Calculated properties

NH2/H-terminated Si(100)-(2×1) (one of each per dimer, all NH2 on the same side of the dimer row), band of the wag of NH2 bonded to Si (4 modes per cell) at the reacting site before the step N-H* + HfCl4 → N-HfCl3* + HCl, 1.2 nm² cell
functional: r²SCAN+rVV10
harmonic vibrational frequency of the band's lowest mode: 532 cm-1
highest harmonic normal-mode frequency within the band: 550 cm-1

α-cristobalite SiO2(101) with 4.9 single silanols per nm², band of the Si-O stretch of OH bonded to Si (mixed with the bend of OH bonded to Si; motion of the slab's own bonds; the lower in wavenumber of 2 such; 2 modes per cell) at the reacting site before the step O-H* + Ir(MeCp)(chd) → O-Ir(chd)* + MeCpH (chd = 1,3-cyclohexadiene), 1.6 nm² cell
functional: r²SCAN+rVV10
remark: such values missed their lab check in r2SCAN+rVV10
harmonic vibrational frequency of the band's lowest mode: 894 cm-1
highest harmonic normal-mode frequency within the band: 912 cm-1
ω_harm for an E-field along the surface normal: 909 cm-1
ν̃_harm for in-plane polarised light: 901 cm-1